Simulation summary

| Crystal | System | Method | Work function [eV] |
|---|---|---|---|
| TiSSe | 2D sheet | PBE+SOC | 5.46 |